Compound; Case; Functional; Remark; Result
fluorinated wurtzite ZnO(10-10), with 11.9 F per nm²; ligand transfer F* + SiHCl3 → Cl* + SiHFCl2, which hands Cl to a top Zn atom (originally bonded to 4 F and 1 O), 1.34 nm² cell; RPBE//r²SCAN+rVV10; "not checked against measurements; the ligand ends on another atom; the surface is metastable, as it has a lower form"; reaction energy from the most stable bound state found to the separated products -0.41 eV
an O vacancy in amorphous In-La oxide (In:La = 5:1); -; HSE06 hybrid DFT; "a learned potential made the glass; not checked against measurements"; σ_sites of the minimum single-hop vacancy hopping barrier, q = +2 0.24 eV
pristine InP(110); "reaction Ga(C2H5)3(g) → Ga(C2H5)2* + C2H5* (dissociative adsorption; Ga(C2H5)2 goes to the P atom and C2H5 to the In atom) at two bonded surface atoms (bare In and bare P), A_cell = 1.47 nm²"; r²SCAN+rVV10; -; "equilibrium length of the product's newly created Ga-P bond 2.33 Å; equilibrium length of the product's newly created C-In bond 2.19 Å"
oxygen vacancy in amorphous indium–zinc oxide (In:Zn atomic ratio 1:5); 150-atom supercell, sample 5; DD-PBE0 + transition-state theory with r²SCAN prefactors; "a learned potential made the glass; not checked against measurements"; log₁₀(D₀ / cm² s⁻¹) for charge state +2, 100–400 °C -0.3
amorphous In-Ga-Zn oxide (In:Ga:Zn = 5:1:6); "O atom (bonded to 1 In and 3 Zn; 3.18 Å from the defect) at interstitial H (charge -1; as a hydroxyl; nearest metals Zn at 2.5 Å, Zn at 2.6 Å, Ga at 2.7 Å, In at 2.7 Å and In at 2.8 Å)"; HSE06 on r²SCAN geometries; "such values missed their lab check; a learned potential made the glass; it may ionize in a larger cell; metals trap two of the electrons, and in HSE06 such forms are almost never as stable as charge +1; includes a lasting rearrangement of the glass"; ¹⁷O C_Q -3.20 MHz
vapor-phase ligand metathesis of HfF4 with Ga(CH3)3 giving Hf(CH3)F3 and Ga(CH3)2F; -; PW6B95-D3(BJ)//ωB97X-D3(BJ); not checked against measurements; enthalpy of reaction at 298 K 78.7 kJ/mol
amorphous oxide of Ga and Zn in the atomic ratio 1:1; metal with the most spin at an O vacancy (charge +1); HSE06 on r²SCAN geometries; "not checked against measurements; a learned potential made the glass; this method's Ga and In couplings were 30 to 70% too small in two measured radicals; the isotropic part lacks core polarization; such forms are almost never the stable ones; some sites may ionize in a larger cell; some sites aren't minima in HSE06"; "mean isotropic ⁶⁹Ga hyperfine coupling constant over 28 sites where that is Ga 2104 MHz; minimum Fermi contact coupling A_iso of ⁶⁹Ga over the 28 sites where that is Ga 836 MHz; maximum Fermi contact coupling A_iso of ⁶⁹Ga over the 28 sites where that is Ga 4338 MHz; 1σ of the ⁶⁹Ga Fermi-contact hyperfine coupling across 28 sites where that is Ga 907 MHz"
H-terminated Si(111) (one H per surface Si atom); etch step (*Si)GeH2Cl + H2O(g) → *SiH + GeH2Cl(OH)(g) (H2O breaking the last Ge-Si back bond), A_cell = 1.15 nm²; r²SCAN+rVV10; its k-points omit Γ, so the gap may be too wide; "E_HOMO (slab, before reaction, vs. vacuum) -5.34 eV; energy of the lowest unoccupied state of the initial slab, referenced to vacuum -3.91 eV; position of the slab's highest occupied electronic level after the step and loss of any gaseous product (vacuum level set to zero) -5.05 eV"
conversion of surface-bound CH3CH2I to surface-bound C2H5 and one I adatom on Mo(110) with acac preadsorbed at an areal density of 2.3 nm⁻²; 1.75 nm² cell, acac: acetylacetonate; harmonic transition-state theory on RPBE//rev-vdW-DF2; "the layer has a lower arrangement that the search missed; any barrier to entering the layer is left out"; log10 of the reactive uptake coefficient at 300 °C, excluding site blocking by the layer -15.1
gas-phase ion-pair formation e⁻ + Ga(NMe2)3 → Ga(NMe2)2⁻ + NMe2⁺ (rearranged) + e⁻; -; PBE0-D3(BJ)//ωB97X-D3(BJ); not checked against measurements; 0 K thermochemical limit for the reaction 7.33 eV
amorphous indium gallium zinc oxide with an atomic ratio of In:Ga:Zn = 3:1:1; "11 O atoms (those within 4 Å of the defect) at an O vacancy holding one H (charge +1; as H on metal; the missing O was bonded to 4 In; nearest metals In at 2.1 Å, In at 2.3 Å, In at 2.3 Å, In at 2.5 Å and In at 3.1 Å)"; r2SCAN meta-GGA; "not checked against measurements; a learned potential made the glass; without the cell's charged background, about 0.2 eV higher per unit of positive charge"; mean initial-state ΔE_B(O 1s) relative to the same atoms with no defect 0.05 eV
pristine Pd(111); ordered monolayer of the carboxylic acid C11H5F17O2 (R-COOH → RCOO* + ½ H2, R = 1H,1H,2H,2H-perfluorodecyl); BEEF-vdW on rev-vdW-DF2 geometries; "not checked against measurements; r2SCAN+rVV10's magnetism here may be an artefact; a small difference, which magnifies errors; at one density or more, without spin, though the layer may be magnetic"; energy change per molecule added on taking the packing density from 2.54 to 3.05 per nm² (negative if energy is released) -1.2 eV